Simulation summary

| Crystal | Case | Functional | Remark | Relative energy with respect to AbA BcB stacking [meV per unit cell] | d_int (distance between the layers' facing atomic planes) [Å] | Potential step (top vacuum minus bottom vacuum) [mV] |
|---|---|---|---|---|---|---|
| parallel bilayer of WSe2 with its upper layer shifted 5/12 of the cell's long diagonal from AbA AbA stacking | sites lettered from the bottom, anions in capitals, AbA BcB is at 1/3 | r2SCAN+rVV10 | not checked against measurements | 8.17 | 3.347 | -30.7 |